Hf2Zr3VN6 in C2, +1.5% uniaxial deformation along [010] by r²SCAN → first-shell Hf bond distance (max.) 2.252 Å, mean transverse strain ε_trans -0.414 %
TiSn3O8 in Immm by HSE → theoretical minimum direct band gap 3.426 eV